When gaseous GaCl2(dmae) (name: dichloro(2-dimethylaminoethoxo)gallium) is calculated with ωB97X-D3(BJ), the minimum bond angle θ(Cl–Ga–O) is 116 °, the widest Cl–Ga–O angle is 119 ° and the N–Ga–O angle is 89 °.